Calculated properties

At the WC level, a neutral Si vacancy in Ge3Si2C3 in Fmm2 (64-atom cell, from the pure elements) (remark: doubtful: it includes the strain energy of another functional's geometry) shows an E_f of 2.47 eV.

At the PBEsol level, the neutral titanium vacancy (site 2 of 2) in ordered Zr0.5Ti1.5N in Amm2 (24-atom supercell, elemental reference states) shows an E_f of 4.28 eV.

According to PBEsol, a neutral molybdenum antisite on the zirconium site in ZrMo2N3 in P6_3/mcm (36-atom supercell, elemental reference states) has an E_f of 1.67 eV.

According to PBEsol, a neutral interstitial hydrogen atom in Sc6Cu2O in P2_1/c (36-atom supercell, elemental reference states) has an E_f of -0.73 eV.

At the r2SCAN level, a neutral native calcium interstitial in Ca6RhPt in Amm2 (24-atom supercell, elemental reference states) shows an E_f of 2.28 eV.

At the r2SCAN level, a neutral As vacancy in LaRhAsO in P4/nmm (32-atom cell, from the pure elements) shows an E_f of 2.09 eV.

At the PBEsol level, a neutral cerium antisite on the aluminum site (4-fold site) in CePtAl4Ge2 in R-3m (32-atom supercell, elemental reference states) shows an E_f of 1.61 eV.

At the MACE-MPA-0 (machine-learned potential) level, the neutral arsenic vacancy (3-fold site) in AlB3P2As2 in P3m1 (32-atom supercell, elemental reference states) shows an E_f of 1.07 eV.

According to PBEsol, the neutral oxygen vacancy (3-fold site) in NaBiHf2O6 in C2/m (30-atom supercell, elemental reference states) has an E_f of 4.53 eV.

At the HSE06 level, the neutral aluminum vacancy in Mn4AlSnC2 in P-6m2 (32-atom supercell, elemental reference states) (remark: not the ground state; doubtful: it includes the strain energy of another functional's geometry) shows an E_f of 1.90 eV.

According to r2SCAN, the neutral palladium vacancy (site 1 of 5) in CrPd14Ag in P4/mmm (32-atom supercell, elemental reference states) (remark: doubtful: it includes the strain energy of another functional's geometry) has an E_f of 1.03 eV.

According to MACE-MPA-0+D3(BJ) (machine-learned potential), the neutral antimony vacancy (site 1 of 4) in CdIn4Sb4Se in Cm (30-atom supercell, elemental reference states) has an E_f of 1.45 eV.

According to N12, the neutral fluorine vacancy in Cs2KMoF6 in Fm-3m (30-atom supercell, elemental reference states) (remark: doubtful: it includes the strain energy of another functional's geometry) has an E_f of 6.15 eV.

At the r2SCAN+SOC level, the neutral iridium vacancy (next to 6 Ir, 4 Sc and 4 Ti) in Sc3TiIr4 in P4/mmm (32-atom supercell, elemental reference states) shows an E_f of 2.10 eV.

At the SevenNet-0 (machine-learned potential) level, the neutral lanthanum vacancy in La2RuZn3 in R-3m (24-atom supercell, elemental reference states) (remark: doubtful: it relaxed to a cell whose proportions differ from the given one's by over 8%) shows an E_f of 0.72 eV.

At the SOGGA11 level, the neutral hafnium vacancy in L21 HfCo2Ga (32-atom supercell, elemental reference states) shows an E_f of 3.21 eV.